Simulation summary

| Compound | Symmetry | Case | Method | Remark | Result |
|---|---|---|---|---|---|
| zinc blende Al0.75Sc0.25N with Be on 4.17% of the cation sites and O on 4.17% of the anion sites | - | stress-free, one quasi-random Al34Sc12Be2N46O2 cell | HSE06 on r2SCAN+rVV10 geometries | this method missed its lab check | computed band gap (counting any defect levels) 4.08 eV |
| La2O3 on SiO2 (both amorphous) | - | O atom (bonded to 2 Si at 1.59 to 1.60 Å with an angle of 147°; 6.4 Å into the amorphous SiO2 from the interface) in a stack | r2SCAN ΔSCF on HSE06 geometries | atoms' shifts narrowly missed their lab check; one small model of the interface; includes this model's interface dipole | core-level O 1s binding-energy shift (relative to the mean line inside the amorphous La2O3) 3.85 eV |
| amorphous Si3N4 surface with 4.3 F/nm² and 4.3 NH/nm² | - | etch step (*N)2SiF2 + CHF3(g) → (*N)SiF3 + *N(CHF2) (CHF3 breaking the Si-N back bond; once the site has reacted with 1 HF), at the Si that starts bonded to F at 1.58, F at 1.58, N at 1.72 and N at 1.74 Å, whose 1.72 Å bond breaks, 1.16 nm² cell | HSE06-D3(BJ)//r2SCAN+rVV10 | its edge-sharing tetrahedra may be unusually reactive; one patch of a glass that a learned potential made; one site of one small amorphous model; the surface is metastable, as it has a lower form | computed gap of the thin slab with its surface states (with the products adsorbed) 5.06 eV |
| SiH3(NMe2) adsorbed on bare θ-TaN(0001), ending in Ta | - | coverage 1.12 per nm², reacted: split into SiH2 (on Ta), H (on Ta) and C2H6N (on Ta), 1 Si-H and 1 Si-N bonds opened | r2SCAN+rVV10 | this method missed its lab check; the surface is metastable, as it has a lower form; other products may be lower | reactive adsorption energy from the gas (negative if exothermic) -5.35 eV |
| bare RuAl(110) following bromine adsorption, 8.0 × 10¹⁴ cm⁻² Br added | - | removal of one surface atom as RuBr4(g), 1.00 nm² cell | RPBE//r2SCAN+rVV10 | not checked against measurements; an upper bound; r2SCAN+rVV10's magnetism here may be an artefact | removal energy (at the easiest site found, with any ligands taken from the surface) 4.50 eV |
| V_Ga + H near the interface of an amorphous HfO2 film on amorphous InGa3Zn2O8 | - | 3.0 Å into the amorphous InGa3Zn2O8 from interface 1 | HSE06 hybrid DFT | one site in one model; the defect moves or rebonds away from this site; includes a wider rearrangement of the stack; the passivant doesn't stay bonded at the defect; an unsure charge correction; not checked against measurements | binding energy (positive if bound) relative to a free H atom (Fermi level at the VBM of amorphous InGa3Zn2O8) 6.66 eV |
| bixbyite indium(III) oxide | No. 206 | substitutional rhodium on the indium site (Rh_In), in its lowest form at each charge | HSE06 hybrid DFT | the supercell may bias an open shell's anisotropy; not checked against measurements | transition level above the valence band top at a hydrostatic volume change of -1.5% (+1/0) 1.393 eV; transition level above the valence band top at a hydrostatic volume change of +1.5% (+1/0) 1.396 eV; transition level above the valence band top at -2% biaxial strain in the (001) plane in the most favourable orientation (+1/0) 1.384 eV; transition level above the valence band top at +2% biaxial strain in the (001) plane in the most favourable orientation (+1/0) 1.384 eV; transition level above the valence band top at -1% strain under uniaxial stress along [110] in the most favourable orientation (+1/0) 1.401 eV; transition level above the valence band top at +1% strain under uniaxial stress along [110] in the most favourable orientation (+1/0) 1.400 eV |
| step HCOOH* + O* → HCOO* + OH* on Mo(110) with a preadsorbed O coverage of 6.2 nm⁻² | - | 1.12 nm² cell | optB88-vdW//rev-vdW-DF2 | the same calculation in rev-vdW-DF2 missed its lab check on clean surfaces' barriers; the layer rearranges into a higher form than its reference, and a lower one may exist | activation barrier from the separately adsorbed reactants 0.16 eV; reverse activation barrier from the separately adsorbed products 0.61 eV; energy of the transition state less that on the clean surface, both relative to the gas 0.73 eV |
| reaction Ir(cyclo[CCH2CH2CHCHCH2CH2CH])(MeCp)* → Ir(MeCp)* + cyclo[CCH2CH2CHCHCH2CH2CH]* on Ir(111) precovered with 5.0 O per nm² | - | 1.61 nm² cell | r2SCAN+rVV10//rev-vdW-DF2 | this method puts whole depositions too far uphill | reaction energy (each species adsorbed separately) -0.24 eV |
| clean TiN(100) | - | reaction [C2H5O]* + Ru(EtCp)2 → EtCp* + [C2H5O]Ru(EtCp) (Ru(EtCp)2 = bis(ethylcyclopentadienyl)ruthenium) at a full inhibitor layer of ethanol (bound by EtOH → C2H5O* + ½ H2; 6.7 per nm²), less one molecule per cell,, 1.78 nm² cell | rev-vdW-DF2//r2SCAN+rVV10 | not checked against measurements; a lower path may exist; from a constrained structure, not a true saddle | transition-state energy (relative to the separated reactants) 5.65 eV |
| amorphous In-Ga mixed oxide with a molar In-to-Ga ratio of 1:2 | - | O atom (of a hydroxyl; neighbours In at 2.14 Å (which has 6 O), In at 2.24 Å (6 O), In at 2.31 Å (5 O); H at 0.971 Å; 0.97 Å from the defect) at interstitial H (charge -1; as a hydroxyl; nearest metals In at 2.4 Å, In at 2.7 Å, In at 2.7 Å, In at 2.8 Å and In at 3.0 Å) | HSE06 ΔSCF on r2SCAN geometries | a learned potential made the glass; it may ionize in a larger cell; metals trap two of the electrons, and in HSE06 such forms are almost never as stable as charge +1; includes a lasting rearrangement of the glass; without the cell's charged background, about 0.2 eV higher per unit of positive charge | core-level O 1s binding-energy shift (relative to its element's mean in the defect-free film) 0.89 eV |
| SiCl4 adsorbed on GaAs(100)-(2×2), ending in As-S pairs | - | coverage 0.78 per nm², intact | RPBE-D3//r2SCAN+rVV10 | not checked against measurements | adsorption energy (negative if bound) -0.50 eV |